Calculated properties

Crystal & Symmetry & System & Theory & Remark & Formation enthalpy [eV atom⁻¹] \\
\hline
YCuIn & P$\bar{6}$2m, No. 189 & - & PET-OMat-S (machine-learned potential) & - & -0.44 \\
InAlS$_2$ & Ima2, No. 46 & - & GGA-PBEsol & - & -0.79 \\
PtNiCu$_3$ & Imm2, No. 44 & - & AM05 & doubtful: it includes the strain energy of another functional's geometry & -0.01 \\
Cd2MgZn5Te8 & Cm & - & GGA-PBEsol & - & -0.43 \\
Hf$_2$ZrSnS$_8$ & C2/m, No. 12 & nanosheet, layer count 1 & PET-MAD-S 1.6+D3(BJ) (machine-learned potential) & - & -1.48 \\
LaIrAl$_3$ & I4mm, No. 107 & - & BLYP & doubtful: it includes the strain energy of another functional's geometry & -0.83 \\
Mo2SSe3 & Pmn21 & - & r2SCAN+rVV10+SOC & - & -0.83 \\
Cu$_3$ZnAl$_2$ & Imma, No. 74 & - & GGA-PBEsol & - & -0.18 \\
CdHg$_3$Se$_4$ & Pmn2$_1$, No. 31 & - & r²SCAN & - & -0.36 \\
Pb$_3$SnSe$_4$ & Cmmm, No. 65 & - & r²SCAN & - & -0.61 \\
Pd$_3$Ni$_3$Ge$_2$Si & P$\bar{6}$2m, No. 189 & - & GGA-PBEsol & - & -0.57 \\
Rh2ZnSn4 & R-3m & - & r2SCAN+D3(BJ)-ATM & - & -0.34 \\